Calculations on Li₇NaO₄ [No. 44] with HSE06 (remark: doubtful: the cell and its end members may not have kept one structure) yield a formation energy referenced to the P42/mnm phases of Li₂O and Na₂O of 31.02 meV/atom.